Formula, System, Theory, Remark, Quadrupole coupling C_Q of ⁷¹Ga [MHz], Field-gradient asymmetry η
a-InGaZnO₄ model prepared by cooling at 3 K/ps, "Ga atom (neighbours O at 1.80, 1.81, 1.85, 2.14 and 2.23 Å; nearest metal Ga at 3.05 Å; 2.61 Å from the defect) at interstitial H (charge +1; as a hydroxyl; nearest metals Ga at 2.3 Å, Ga at 2.6 Å, In at 2.8 Å, In at 3.1 Å and In at 3.1 Å)", r2SCAN, such values missed their lab check; a learned potential made the glass, 33.1, 0.48
amorphous In-Ga oxide (In:Ga = 1:1), "Ga atom (bonded to 4 O; 3.34 Å from the defect) at interstitial H (charge -1; as a hydroxyl; nearest metals In at 2.7 Å, In at 2.7 Å, Ga at 2.9 Å, In at 3.0 Å and In at 3.0 Å)", r2SCAN, "such values missed their lab check; a learned potential made the glass; metals trap two of the electrons, and in HSE06 such forms are almost never as stable as charge +1", -16.4, 0.35